DFT results

Within r²SCAN-L, a P-for-Se substitution (P_Se) in MgCd3Se4 (space group P-43m, cubic) (1 out of 16) (remark: doubtful: it includes the strain energy of another functional's geometry) is found to have a substitutional energy of 2.44 eV.
Within r²SCAN+SOC, the (110) surface of BaGa2Si2 (space group Cmcm) (11.9 Å film) is found to have a work function Φ of 2.98 eV.
A C-for-N substitution (C_N) in Fe2CoCuN (space group P4/mmm, tetragonal) (1 out of 8) was studied in PBEsol+DMFT, where its highest long-lived on-site d-electron moment in the paramagnetic (PM) phase equals 1.597 μ_B and its maximum short-time (τ = 0) d-shell moment equals 2.240 μ_B.
Sc4Sb4SeS3 (space group I4mm) was studied in r²SCAN, where its formation energy equals -1.23 eV/atom.
Within HSE06, Mg substituting for Ag in Y2Pd5Ag (space group I4/mmm) (1 in 4) (remark: doubtful) is found to have a D(E) averaged from about 0.4 eV below to about 0.4 eV above E_F of 0.137 states/eV per atom.
Within LDA, Rb3IrO4 (space group I4/mmm, tetragonal) is found to have a maximum spin magnetic moment on a single atom of 0.929 μ_B.
Y3Pt2AgIn3 (space group P-62m, hexagonal) was studied in PBEsol, where its lowest zone-center optical phonon frequency (negative if imaginary) equals 79.14 cm^-1.
Pb4CdSeSTe3 (space group Cm) was studied in r²SCAN, where its effective mass of electrons equals 0.18 mₑ.
Within LDA, a S-for-O substitution (S_O) in pyrite-type lead dioxide (1 out of 32) is found to have a calculated highest occupied to lowest unoccupied eigenvalue gap of 0.038 eV.
Within r²SCAN, Sc4GaC2Bi (space group P-6m2, hexagonal) is found to have a formation energy of -0.75 eV/atom.
Within r²SCAN, Ba2Ag2Al2GaSn3 (space group C2, monoclinic) is found to have a formation energy of -0.39 eV/atom.
Within r²SCAN, Ti2NbNi3Cu3Al3 (space group Imm2, orthorhombic) is found to have a D(E) averaged from about 0.4 eV below to about 0.4 eV above E_F of 0.353 states/eV per atom, a G_H of 68.24 GPa, a Hill Young's modulus E_H of 180.7 GPa, a mixing enthalpy with respect to F-43m TiNiCuAl and F-43m NbNiCuAl of -15.73 meV atom⁻¹, a VRH Poisson's ratio of 0.324 and a polycrystalline longitudinal sound velocity of 6.247 km/s.
A (100)-oriented surface of CoTi2Si2 (space group P4/mbm, tetragonal) (8.8 Å thin film) was studied in PBEsol, where its surface energy γ equals 2.55 J m-2.
A (100)-oriented surface of CrB-type YGe (8.5 Å thin film) was studied in HSE06 (remark: doubtful: it includes the strain energy of another functional's geometry), where its surface energy γ equals 1.62 J m-2.
Within PBEsol, CsAu3Se2 (space group C2/m, monoclinic) is found to have a G_H of 6.23 GPa, a Hill Young's modulus E_H of 16.15 GPa, a VRH Poisson's ratio of 0.295, a polycrystalline longitudinal sound velocity of 1.615 km/s, a polycrystalline shear wave velocity of 0.870 km/s and a Θ_D (elastic) of 93.45 K.
A neutral Se monovacancy (V_Se) (site 4 of 5) in Ga8Se5S3 (space group P3m1, trigonal) (48-atom supercell) was studied in HSE06+D3(BJ), where its calculated width of the largest electronic gap close to E_F equals 1.121 eV and its calculated highest occupied to lowest unoccupied eigenvalue gap equals 1.121 eV.
A (010)-oriented surface of Sc3Ru2Co (space group Cmmm, orthorhombic) (19.9 Å thin film) was studied in HSE06, where its work function Φ equals 4.14 eV.
Cs2NiCl5 (space group I4mm, tetragonal) was studied in PBEsol, where its hole effective mass (harmonic mean over directions) equals 1.882 mₑ, its G_H equals 5.92 GPa, its Hill Young's modulus E_H equals 15.17 GPa, its elastic stiffness c11 equals 17.50 GPa, its elastic stiffness c12 equals 6.86 GPa and its elastic stiffness c13 equals 9.22 GPa.
Within r²SCAN, a neutral vanadium monovacancy (v_V) (next to 2 Pd and 12 V) in V7Pd (space group I4/mmm, tetragonal) (32-atom supercell) is found to have a mean outward relaxation of the nearest neighbours around the defect of -0.021 Å and a largest atomic shift in the host crystal of 0.111 Å.
A (110)-oriented surface of Mg2AuAg (space group Fm-3m, cubic) (18.5 Å thin film) was studied in PBEsol, where its work function Φ equals 4.13 eV.
A (11-20)-oriented surface of YSeF (yttrium fluoroselenide) (space group P63/mmc, hexagonal) (5.9 Å thin film) was studied in vdW-DF2, where its calculated E_g (direct) equals 2.276 eV.
A neutral O monovacancy (V_O) (site 1 of 5) in Zr2O (space group P312, trigonal) (36-atom supercell) was studied in r²SCAN, where its D(E) averaged from about 0.4 eV below to about 0.4 eV above E_F equals 0.403 states/eV per atom.
Within PET-OMat-S (machine-learned potential), a (110)-oriented surface of LaYNiCu (space group F-43m, cubic) (9.8 Å thin film) is found to have a surface energy γ of 0.63 J m-2.
A (11-20)-oriented surface of Mg7Pd2Ag (space group P3m1, trigonal) (9.2 Å thin film) was studied in r²SCAN+rVV10 (remark: doubtful), where its D(E) averaged from about 0.2 eV below to about 0.2 eV above E_F equals 0.408 states/eV per atom.
The (010) surface of B4NP2As (space group Cm) (4.6 Å film) was studied in r²SCAN, where its mean nearest-neighbour distance equals 1.760 Å, its slab thickness d between the centres of the outermost atoms equals 3.729 Å and its shortest nearest-neighbor distance equals 1.434 Å.
As measured, undoped AgGaO2 (α, delafossite, R-3m) has a band gap of 2.38 eV. A Ge-for-O substitution (Ge_O) in alpha-silver gallium oxide (1 out of 14) was studied in CAM-B3LYP, where its calculated width of the largest electronic gap close to E_F equals 1.500 eV.
The (11-20) surface of MgCd3S2Se2 (space group R3m) (6.3 Å film) was studied in AM05, where its VBM depth below vacuum equals 5.64 eV.
Within r²SCAN, Sr5CaO6 (space group C2/m, monoclinic) is found to have a formation energy of -3.00 eV/atom.
A (110)-oriented surface of SrNiAl2 (space group Cmcm, orthorhombic) (7.7 Å thin film) was studied in HLE17, where its work function Φ equals 3.05 eV.
Within PBEsol, NbPd (space group P4/mmm, tetragonal) is found to have a D(E) averaged from about 0.2 eV below to about 0.2 eV above E_F of 0.807 states/eV per atom and a ⟨v_F⟩ of 5.054 10⁵ m/s.
Ta substituting for Al in Ti4AlN3 (space group P63/mmc) (12.5% Ta) was studied in HSE06, where its calculated highest occupied to lowest unoccupied eigenvalue gap equals 0.000 eV.
A Sc-for-Ti substitution (Sc_Ti) in TiN (titanium nitride) (6.25% Sc doping) was studied in LAK, where its D(E) averaged from about 0.4 eV below to about 0.4 eV above E_F equals 0.389 states/eV per atom.